Simulation summary

Q: What does r2SCAN give for Fe2Rh3Pd (space group P4/mmm)?
A: The max. atomic moment is 3.30 μ_B, the μ0M is 0.00 T, the absolute spin polarisation at the Fermi level is 0.00 % and the energy advantage of parallel spin alignment over the best alternative arrangement is -33 meV per magnetic atom.

Q: What does r2SCAN give for trigonal Co3Ir2Pt (space group #156)?
A: The max. atomic moment is 2.19 μ_B, the μ0M is 0.00 T, the absolute spin polarisation at the Fermi level is 0.00 % and the energy advantage of parallel spin alignment over the best alternative arrangement is -13 meV per magnetic atom.